formula, space group, case, method, remark, isotropic hyperfine interaction with the ²⁹Si nucleus [MHz], anisotropic HF interaction constant b for ²⁹Si (defined by A∥ = a + 2b) [MHz]
Si, -, "Siᵢ-Ge_Si associate, charge +1, spin 1/2, about Cs symmetry, nucleus: Si with 4 Si at 2.35 to 2.46 Å and 1 Ge at 2.43 Å, 2.42 Å from the atom with the most spin", HSE06, this charge is never the stable one; the isotropic part lacks core polarization, -43.9, -2.57
4H-SiC, -, "V_Si-As_Si associate, 4H polytype, charge -2, spin 1/2, on the quasi-cubic site of Si and the quasi-cubic site of Si, about C1 symmetry, nucleus: Si with 4 C at 1.83 to 1.91 Å, 1.83 Å from the atom with the most spin", r²SCAN on HSE06 geometries, the isotropic part lacks core polarization, 30.4, 0.59
α-quartz SiO₂, -, "Mg_Si-As_Si associate, charge 0, spin 1/2, about C1 symmetry, nucleus: Si with 4 O at 1.61 Å, 1.61 Å from the atom with the most spin", HSE06, "HSE06, which gave the structure, may spread the hole too far; the isotropic part lacks core polarization", 23.5, 0.72
β-Si₃N₄, -, "P_Si defect, charge -2, spin 1/2, about C1 symmetry, nucleus: Si with 4 N at 1.72 to 1.75 Å, 2.89 Å from the atom with the most spin, mean of 2 alike", PBEsol on HSE06 geometries, this charge is never the stable one; the isotropic part lacks core polarization, -38.1, -2.04
sinoite (Si₂N₂O), -, "Hᵢ-V_O associate, charge -2, spin 1/2, about C1 symmetry, nucleus: Si with 1 H at 1.56 Å, 3 N at 1.89 to 2.03 Å and 1 Si at 2.29 Å, with the most spin", HSE06, the isotropic part lacks core polarization, -83.0, -25.8
zinc-blende SiGe, F-43m, "interstitial Ge, an ordered alloy, charge +1, spin 1/2, about Cs symmetry, nucleus: Si with 4 Ge at 2.42 to 2.44 Å, 2.84 Å from the atom with the most spin", PBEsol on HSE06 geometries, this charge is never the stable one; the isotropic part lacks core polarization, -59.9, 0.13